Measurements on AlAs (F-43m) find a band gap of 2.16 eV (cubic, indirect). We ran B3LYP on zinc-blende AlAs (space group F-43m, #216) and found that its calculated band-gap energy is 2.91 eV.
We ran PBEsol on RbPtF6 (space group R-3m) and found that its density of states within about 0.2 eV of the Fermi energy is 1.505 states/eV per atom.